Calculations on the beryllium telluride (100)/copper indium telluride (001) interface with r²SCAN+rVV10 yield a work of interfacial separation of 1.09 J/m², a closest atomic contact across the interface of 2.38 Å and an interfacial dipole shift of 0.47 eV.